Simulation summary

According to DFT-PBE, an ultrathin sheet of ScTeCl has a mean distance to the nearest neighbour of 2.459 Å, a height between the outermost atoms of 5.975 Å, a lattice constant a of 4.498 Å, a lattice constant b of 6.344 Å and a mean distance from the Sc site to its first shell of neighbours of 2.266 Å.
According to DFT-PBEsol, AuCu3-type LaPb3 (under biaxial strain of +2% in the (001) plane) has a theoretical band gap of 0.00 eV. In experiments on unstrained LaPb3 (Cu3Au type, Pm-3m), the band gap is 0 eV (a metal, no gap).